Simulation summary

N at the Σ11 (332)[1-10] symmetric tilt grain boundary in fcc Cu, one solute atom per 1.20 nm² by RPBE (remark: the same calculation in r2SCAN missed its lab check) -> min E_seg vs. interstitial solute in bulk Cu (E_seg < 0: segregation favored) -0.50 eV
interfacial C in the Cu(111)/Ti-TiN(111) coincidence interface (Ti-terminated TiN), one solute atom per 0.66 nm², matched at 4:3 surface cells, rotated by 30°, TiN strained by -2.4% and -2.4% by RPBE (remark: not checked against measurements; an idealized interface, with no sites tried inside the TiN) -> min E_seg vs. interstitial solute in bulk Cu (E_seg < 0: segregation favored) -2.19 eV